First-principles data

Formula	Space group	System	Functional	Remark	Result
α-quartz SiO2	P3221	C on O's site next to Mg on Si's site, charge 0, C1 symmetry, local vibrational mode: the only one, mainly a stretch of O-C	r²SCAN	its lab check passed, but had no case like this; the ground state's spin is unsure; may lie within the host's longitudinal optical band	harmonic vibrational wavenumber 1287 cm^-1; harmonic vibrational wavenumber after ¹²C → ¹³C isotopic substitution of the defect's C 1259 cm^-1; harmonic LVM frequency with one ¹⁶O located 1.37 Å from the defect C replaced by ¹⁸O 1265 cm^-1
otherwise H-covered Si(110)	-	band of the antisymmetric C-H stretch of CH3 bonded to Si (2 modes per cell) at the reacting site after the step SiH3CH3(g) → SiH2CH3* + H* (at two bonded surface atoms (bare Si and bare Si)), 1.3 nm² cell	rev-vdW-DF2	the product may have lower forms	mean harmonic wavenumber weighted by IR intensity 3016 cm^-1
β-Si3N4(0001) surface terminated with 6.0 NH2 and 6.0 NH per nm²	-	band of the antisymmetric Si-N stretch of NH bonded to two Si (mixed with the bend of NH bonded to two Si; one mode per cell) at the reacting site after the step N-H* + MoCl5 → N-MoCl4* + HCl, 1.5 nm² cell	PBEsol	such values missed their lab check in r2SCAN+rVV10; the product may have lower forms; less sure, as it couples to atoms that were held	ω_harm 912 cm^-1